First-principles data

We ran DFT (r2SCAN) on mu-Nb7Co6 and found that its Δa/a (%) per 1% ΔV/V is 0.32 and its percentage change in lattice constant c for a volume change of 1% is 0.37. We ran r²SCAN+U and HSE06 on beta-chromium arsenate and found that its wavenumber ν̃ of the most intense IR line is 711 cm^-1, its integrated intensity of the strongest infrared absorption band is 729 km/mol, its total infrared absorption intensity is 4534 km/mol and its highest polar longitudinal optical phonon frequency is 952 cm^-1. When electrons in the conduction band of rubidium hypophosphite (Pnma, #62) is calculated with HSE06 + SOC, the S (600 K, doping 1e+18 cm⁻³) is -677 μV/K, the S (600 K, doping 1e+19 cm⁻³) is -479 μV/K, the S (600 K, doping 1e+20 cm⁻³) is -284 μV/K and the S (600 K, doping 1e+21 cm⁻³) is -110 μV/K. We ran r²SCAN+U on ZnNiF4 (Cmmm, #65) and found that its volume is 11.3 Å³ per atom. We ran r²SCAN+rVV10 on Cu2Al2Te3S (C2, #5) (300 K) and found that its third- to second-order force ratio F3/F2 in percent at classical thermal displacements is 20, its four-phonon share of heat-carrying phonon scattering in per cent is 14 and its tunnelling contribution as a percentage of thermal conductivity is 1. We ran HSE06 + SOC on electrons in the conduction band of Ba2Cu2HfSe5 (C2/m, #12) and found that its S (600 K, doping 1e+18 cm⁻³) is -536 μV/K, its S (600 K, doping 1e+19 cm⁻³) is -344 μV/K, its S (600 K, doping 1e+20 cm⁻³) is -168 μV/K and its S (600 K, doping 1e+21 cm⁻³) is -39 μV/K. When sodium yttrium oxide (C2/c, #15) (600 K) is calculated with DFT (r2SCAN), the cutoff frequency for 50% of the phonon heat transport is 67 cm^-1 and the cutoff frequency for 90% of the phonon heat transport is 241 cm^-1. When ZnHfN2 (P3m1, #156) is calculated with DFT (r2SCAN), the square of the largest thickness-shear coupling factor k is 9.2 %, the max. e31,f (clamped film) is 2.79 C m⁻² and the maximum harvesting FOM (e31,f)²/(ε_0ε_r) is 20.0 GPa. We ran r²SCAN+rVV10 on CaSO4·2H2O (C2/c) and found that its rms displacement of S along the a axis at 298 K is 0.080 Å, its rms displacement u_rms of S along [010] at T = 298 K is 0.097 Å, its 298 K rms displacement ⟨u_c²⟩^(1/2) of sulfur atoms is 0.091 Å, its rms displacement of O along the a axis at 298 K is 0.137 Å, its rms displacement u_rms of O along [010] at T = 298 K is 0.128 Å and its 298 K rms displacement ⟨u_c²⟩^(1/2) of oxygen atoms is 0.126 Å. We ran DFT (r2SCAN) on Sr2ZnPtO6 (R-3, #148) and found that its average phonon frequency ⟨ω⟩ is 282 cm^-1, its TD derived from the average phonon frequency is 540 K, its max. phononic bandgap width is 67 cm^-1, its zero-point energy (ZPE) is 52.4 meV atom⁻¹ and its specific isochoric heat capacity cv at T = 298 K is 0.391 J g⁻¹ K⁻¹. When electrons in the conduction band of RbBiS2 (R-3m, #166) is calculated with HSE06 + SOC, the S (300 K, doping 1e+18 cm⁻³) is -383 μV/K, the S (300 K, doping 1e+19 cm⁻³) is -197 μV/K and the S (300 K, doping 1e+20 cm⁻³) is -71 μV/K. When SrCaGa4O8 (Imm2, #44) (300 K) is calculated with DFT (r2SCAN), the third- to second-order force ratio F3/F2 in percent at classical thermal displacements is 17, the four-phonon share of heat-carrying phonon scattering in per cent is 21 and the tunnelling contribution as a percentage of thermal conductivity is 33. We ran DFT (r2SCAN) on Bi12SnO20 (I23, #197) and found that its ω_max is 651 cm^-1, its average phonon frequency ⟨ω⟩ is 262 cm^-1, its TD derived from the average phonon frequency is 503 K, its max. phononic bandgap width is 44 cm^-1, its zero-point energy (ZPE) is 48.7 meV atom⁻¹ and its specific isochoric heat capacity cv at T = 298 K is 0.236 J g⁻¹ K⁻¹. When hole carriers in HgZnTe2 (Pmn2_1, #31) is calculated with r²SCAN + SOC (remark: The undoped crystal's own electrons and holes change the coefficient by 10 μV/K or more up to 10¹⁸ per cm³ at 600 K and up to 10¹⁹ at 900 K, and the second set's often at heavier doping and lower temperature too. Those values, of which some even have their sign reversed, hang on the gap, and on giving electrons and holes the same relaxation time. r2SCAN usually makes a gap too narrow. HSE06 gives these bands a gap of 0.69 eV), the max. power factor/τ (T = 300 K) is 5.0 ×10¹⁰ W/(m K² s), the max. power factor/τ (T = 600 K) is 15 ×10¹⁰ W/(m K² s) and the max. power factor/τ (T = 900 K) is 26 ×10¹⁰ W/(m K² s). When Y5As4P (I4/m) is calculated with DFT (r2SCAN), the electrical resistivity along the a axis at 300 K is 38 μΩ·cm and the resistivity parallel to c at 300 K is 38 μΩ·cm. When the XPS O 1s signal of alpha-lead(II) oxide (P4/nmm, #129) is calculated with hybrid DFT (HSE06), the electron binding energy with the valence band edge Ev taken as zero is 527.32 eV. We ran r²SCAN+U on Ba2CaFeO6 (Fm-3m) (at 300 K) and found that its median mean free path of heat-carrying phonons is 68 nm, its median group velocity of heat-carrying phonons is 2.9 km s⁻¹ and its τ_median of heat-conducting phonons is 24 ps. When Ag2FeSnSe4 (Pmn2_1, #31) is calculated with r²SCAN+rVV10, the 1D u_rms(Ag) at 0 K is 0.056 Å, the 1D u_rms(Fe) at 0 K is 0.051 Å, the 1D u_rms(Sn) at 0 K is 0.042 Å and the 1D u_rms(Se) at 0 K is 0.048 Å. We ran r²SCAN and HSE06 on BaAgW2O8 (P-1, #2) and found that its highest polar longitudinal optical phonon frequency is 944 cm^-1. When electrons in ZnSnAsP (R3m) is calculated with r²SCAN + SOC (remark: The undoped crystal's own electrons and holes change the coefficient by 10 μV/K or more up to 10¹⁸ per cm³ at 600 K and up to 10¹⁹ at 900 K, and the second set's often at heavier doping and lower temperature too. Those values hang on the gap, and on giving electrons and holes the same relaxation time. r2SCAN usually makes a gap too narrow. HSE06 gives these bands a gap of 0.57 eV), the maximum power factor divided by relaxation time at 300 K with a Seebeck coefficient magnitude of at least 100 μV/K is 9.7 ×10¹⁰ W/(m K² s). When C6H16Br4Cu2N2 (P2_1/c, #14) is calculated with r²SCAN+rVV10, the specific isochoric heat capacity cv at T = 298 K is 0.549 J g⁻¹ K⁻¹. We ran r²SCAN + SOC on electrons in the conduction band of laffittite (AgHgAsS3) and found that its max. power factor/τ (T = 300 K) is 3.9 ×10¹⁰ W/(m K² s), its max. power factor/τ (T = 600 K) is 9.7 ×10¹⁰ W/(m K² s) and its max. power factor/τ (T = 900 K) is 17 ×10¹⁰ W/(m K² s). We ran r²SCAN+rVV10 on CuAlCr4Te8 (F-43m, #216) and found that its formation enthalpy is -0.44 eV atom⁻¹. We ran r²SCAN+U on WOF3 (P2_12_12_1, #19) (300 K) and found that its median mean free path of heat-carrying phonons is 19 nm, its median group velocity of heat-carrying phonons is 1.9 km s⁻¹ and its τ_median of heat-conducting phonons is 9.8 ps.